Simulation summary

We ran PBE+D3(BJ) on NbTe2 (space group P63/mmc) and found that its density is 7.713 g/cm³, its mean distance to the nearest neighbour is 2.785 Å, its lattice constant a is 3.640 Å, its lattice constant c is 13.07 Å and its mean distance from the Te site to its 3 nearest neighbours is 2.785 Å. Experimentally, NbTe2 (hexagonal) has a density of 7.62 g/cm³. We ran PBE on Zr2Nb3N5 (space group R-3m) and found that its density is 7.809 g/cm³, its mean distance to the nearest neighbour is 2.236 Å, its lattice constant a is 3.180 Å, its lattice constant c is 38.69 Å and its mean distance from the Zr site to its 6 nearest neighbours is 2.266 Å.